{"compound": "Ru2FeAl", "space_group": "P4/mmm, #123", "system": "V_Fe[0], 32 atoms per supercell, pure elements as reference", "method": "PBEsol", "defect formation energy [eV]": 2.5}
{"compound": "Ge2Sb4S3Te5", "space_group": "Cm, #8", "system": "Br_S (site 1 of 3), 1 of 9 replaced", "method": "LDA", "remark": "doubtful: it includes the strain energy of another functional's geometry", "substitution energy [eV]": 0.3}
{"compound": "Ga2Te5", "space_group": "C2/m", "system": "sheet, 1 layer", "method": "r2SCAN+D4", "electron affinity [eV]": 4.0}
{"compound": "PdAsN", "space_group": "P213, #198", "method": "SCAN", "remark": "doubtful: it includes the strain energy of another functional's geometry", "energy of mixing from PdN2 and PdAs2 in the Pa-3 structure [meV/atom]": 110.2}
{"compound": "HfZrO", "space_group": "P3m1", "method": "r2SCAN", "bulk modulus [GPa]": 180}
{"compound": "AlBN2", "space_group": "P3m1, #156", "system": "N_Al[0], 36 atoms per supercell, pure elements as reference", "method": "PBEsol", "defect formation energy [eV]": 6.2}
{"compound": "Sr3Lu4O9", "space_group": "R3, #146", "system": "Lu_Sr[0] (site 1 of 3), periodic cell with 32 atoms", "method": "r2SCAN", "mean outward shift of the defect site's first shell of neighbours [Å]": -0.242, "largest shift of a host atom [Å]": 0.432}
{"compound": "Rb4KF5", "space_group": "I4/m, #87", "system": "(001) facet, 11.1 Å slab", "method": "PBEsol", "theoretical band gap [eV]": 5.1}